{"compound": "Co₂AsO₆", "space_group": "P3̄1m, No. 162", "method": "r2SCAN", "density of states within about 0.2 eV of the Fermi energy [states/eV per atom]": 0.464, "spin polarisation of the electronic states near the Fermi level [%]": -93.15, "highest spin moment of any atom [Bohr magnetons]": 0.277}
{"compound": "Ga₄CoIrSc₂", "space_group": "Amm2, No. 38", "system": "+2% isotropic strain within the (001) plane", "method": "WC", "remark": "doubtful: the average over energy may be far from the value at the Fermi level itself, and can even change the other way", "density of states within about 0.2 eV of the Fermi energy [states/eV per atom]": 0.665}